Calculated properties

CSe2 (P42/mnm) was studied in r2SCAN+D3(BJ), where its calculated Eg (direct) equals 2.617 eV. Within rVV10, SiHBr3 (P63, no. 173) is found to have a calculated Eg (direct) of 4.161 eV. 2H-SiC (P63mc, no. 186) (wurtzite starting geometry) was studied in TPSS, where its calculated Eg (direct) equals 4.148 eV. As measured, SiC (3C, F-43m) has a smallest direct gap of 6.0 eV (298 K). Within HSE03, C6H6IP (P21/m, no. 11) (-1.6% [010] uniaxial strain) is found to have a calculated Eg (direct) of 3.621 eV. C10H5FN2 (P-1, no. 2) (P = 1.5 GPa) was studied in DD-RSH-CAM, where its calculated Eg (direct) equals 4.202 eV. ordered AlP0.2Sb0.8 (R3m, no. 160) (+1.5% (0001) biaxial strain) was studied in HSE12, where its calculated Eg (direct) equals 1.096 eV. Ni2ZrSnO6 (R3, no. 146) (alternating spin-up and spin-down (0001) planes) was studied in HLE17, where its calculated Eg (direct) equals 2.378 eV. Within PBE0, Cd2Pb3O8 (C2/m, no. 12) is found to have a calculated Eg (direct) of 2.096 eV. C14H10As4 (P-1, no. 2) was studied in LDA, where its calculated Eg (direct) equals 0.897 eV. ZrSe3 (P21/m, no. 11) was studied in HSE06+D3(BJ), where its calculated Eg (direct) equals 1.381 eV. Within GW (G0W0 from PBEsol), β-acetonitrile (C2H3N) (Cmc21, no. 36) (P = 2 GPa) is found to have a calculated Eg (direct) of 10.10 eV. RaSrO4 (C2/m) (at 12 GPa) was studied in PBEsol, where its calculated Eg (direct) equals 2.512 eV. AsSI (P-1, no. 2) was studied in HSE06+D3(BJ), where its calculated Eg (direct) equals 2.132 eV. Within HSE06@PBE, SnGe2SeTe2 (Cm, no. 8) (+0.75% [010] uniaxial strain) is found to have a calculated Eg (direct) of 0.732 eV. Pb2ZrSnO6 (Pmm2, no. 25) (under biaxial strain of +2% in the (001) plane, other dimensions fixed) was studied in PBEsol, where its calculated Eg (direct) equals 2.615 eV. Within HSE06+D3, WS2 (P-6m2, no. 187) (P = 0.5 GPa) is found to have a calculated Eg (direct) of 2.376 eV. Experiment gives WS2 (P63/mmc) at ambient pressure a smallest direct gap of 2.0 eV (300 K, A exciton transition energy, exciton binding not added).